r²SCAN run on BiSbO₅ [P2₁2₁2₁, #19] finished: K0 = 69 GPa
r2SCAN+rVV10 run on gamma-LiBO₂ finished: K0 = 175 GPa